Simulation summary

AgCuZnSiSe4 (I-4), biaxially strained by +1% in the (100) plane, cell otherwise fixed; HSE12; minimum optical phonon frequency ω_min at the Γ point (imaginary modes negative) 53.69 cm-1
SrPbBr2Cl2 (P-4m2); HSE06 (remark: doubtful: it includes the strain energy of another functional's geometry); enthalpy of mixing ΔH_mix from the P4/mmm end members SrPbCl4 and SrPbBr4 8.948 meV/atom